Computed values

Ga-Zn-O in the amorphous phase (Ga:Zn at. ratio 5:1), Ga atom (bonded to 4 O; 3.71 Å from the defect) at an O vacancy (charge 0; the missing O was bonded to 3 Ga and 1 Zn; nearest metals Ga at 1.6 Å, Ga at 1.8 Å, Ga at 2.1 Å, Zn at 2.7 Å and Ga at 3.5 Å) | HSE06 on r2SCAN geometries (remark: such values missed their lab check; a learned potential made the glass) | ⁷¹Ga quadrupolar coupling constant C_Q: -33.5 MHz
monolayer SnS in the SnS-type structure, in a form that is relaxed from a start with the two planes slid opposite ways, and the metals close together between the chalcogens, on the polar form's lattice | r2SCAN+rVV10 (remark: not checked against measurements) | relative energy (polar phase set to zero): 395.46 meV per 4-atom cell
Ru(0001) surface under thermal ALD of Ru with Ru<sub>3</sub>(CO)<sub>12</sub> and 1,3-cyclohexadiene supplied in turn, doses: 10 Pa for 2 s then 100 Pa for 10 s, with 5 s purges, chd: 1,3-cyclohexadiene | a mean-field microkinetic model on RPBE//rev-vdW-DF2 (worse than guessing on published processes) (remark: this model missed its lab check; the model has no sink for the precursor's carbon, so any that stays limits growth; unlimited, CVD-like growth from an endless supply of gas, with solid C favoured; not yet steady) | net GPC (Ru, 200 °C): 71000 atoms/nm²
gaseous CHCl3, name: trichloromethane | G0W0@ωB97X-D3(BJ)//ωB97X-D3(BJ) | binding energy of occupied level 1 counted down from the HOMO, degenerate levels counted once: 11.6 eV | binding energy of occupied level 2 counted down from the HOMO, degenerate levels counted once: 12.1 eV | binding energy of occupied level 3 counted down from the HOMO, degenerate levels counted once: 13.0 eV | binding energy of occupied level 4 counted down from the HOMO, degenerate levels counted once: 16.2 eV | binding energy of occupied level 5 counted down from the HOMO, degenerate levels counted once: 17.3 eV
bare (-111) surface of monoclinic HfO<sub>2</sub>, surface Hf atom (bonded to 6 O, and to O of the adsorbate; 1.4 Å below the adsorbate-free surface's top heavy atom) beside adsorbed atomic O, adsorbed at a surface density of 0.76 × 10¹⁴ per cm² | PBEsol ΔSCF on r2SCAN+rVV10 geometries (remark: its lab check passed, but had no case like this; less sure for a transition metal in a compound) | E<sub>B</sub>(Hf 4f7/2) − E<sub>B</sub>(substrate Hf 4f7/2): 0.27 eV
bare (0001)-oriented slab of hexagonal La<sub>2</sub>O<sub>3</sub>, surface O atom (bonded to 3 La, and to Si of the adsorbate; 0.5 Å above the adsorbate-free surface's top heavy atom) beside reacted SiH2I2 (split into H2ISi (on La and O) and I (on La)), adsorbed at a surface density of 0.83 × 10¹⁴ per cm² | HSE06 ΔSCF on r2SCAN+rVV10 geometries (remark: its lab check passed, but had no case like this; the substrate's O line converged slowly; other products may be lower; a little less sure, as it converged slowly) | E<sub>B</sub>(O 1s) − E<sub>B</sub>(substrate O 1s): 2.51 eV
ordered Hf<sub>0.5</sub>Zr<sub>0.5</sub>O<sub>2</sub> [#7], W-vacancy pair (WHf–VO), polar orthorhombic phase, Hf and Zr in alternate (001) planes, charge -1, spin 1/2, on the O site with 1 Hf and 2 Zr at a mean 2.11 Å, about C1 symmetry, nucleus: O with 1 Hf at 2.06 Å, 1 W at 2.06 Å and 1 Zr at 2.26 Å, 2.06 Å from the atom with the most spin | HSE06 hybrid DFT (remark: this charge is never the stable one; the ground state is unsure) | ¹⁷O A-tensor eigenvalue of smallest magnitude: 4.32 MHz | ¹⁷O HFC principal value A<sub>ii</sub> (second largest in magnitude): 5.13 MHz | largest-magnitude principal value of the ¹⁷O hyperfine tensor: -15.5 MHz | core correction A<sub>1c</sub> to the ¹⁷O Fermi-contact hyperfine coupling: 3.42 MHz
regular Si-N bond near the nitridated SiO<sub>2</sub>/4H-SiC interface on either polar face of 4H-SiC, 0.3 Å into the amorphous SiO2 from interface 1, the Si face, (0001), of 4H-SiC against nitrided SiO2, total charge 0, reaction: among the atoms of Si-N + HCl, a step that breaks Si-C and Cl-H and forms Si-Cl, Si-C and N-H | RPBE (remark: one path at one site in one model; the reactants have a lower arrangement; not checked against measurements) | reaction energy, ΔE: -1.57 eV
cubic GaP (gallium phosphide) [#216], struck P lattice atom, individual trajectory, 144-atom cell, T = 0 K, struck atom bound to 4 Ga atoms and given 13.1 eV of kinetic energy, directed about 3° from [100] and 52° from the direction of a bonding partner, Ga atom 4.2 Å forward along the recoil axis at a lateral offset of 1.8 Å | r2SCAN molecular dynamics | recoil atom kinetic energy after 433.37 fs: 0.05 eV | recoil atom kinetic energy after 652.5 fs: 0.14 eV
polar orthorhombic (Pca21) Hf0.75Zr0.25O2 with Ca on 6.25% of the cation sites and compensating vacancies on 3.12% of the O sites, stress-free, one quasi-random Hf23Zr7Ca2O62 cell | r2SCAN+rVV10 | volume/cation: 33.63 Å³ | mean polar displacement of the anions from their fluorite sites: 0.267 angstrom
zircon (ZrSiO<sub>4</sub>), Cl-vacancy pair (ClO–VO), in the energetically most favorable arrangement on its migration route | r2SCAN meta-GGA (remark: not checked against measurements) | V<sub>rel</sub> (q = +1, E<sub>F</sub> = VBM): 5.9 Å³ | relaxation volume of the defect with charge +1, electron chemical potential at the CBM: 10.4 Å³
crystalline GaP (F-43m) containing 6.25 Te_P impurities per hundred P sites (1.5×10²¹ cm⁻³), neutral dopants in a periodic supercell, undoped r2SCAN lattice parameters, without SOC | r2SCAN meta-GGA (remark: the same calculation in HSE06 missed its lab check; the sampled k-points may miss some valleys) | optical effective mass for the same electron doping modelled by a uniform neutralising background instead of dopants: 0.401 m_e | unscreened ħω_p (undoped host, same electron count, jellium background): 2.30 eV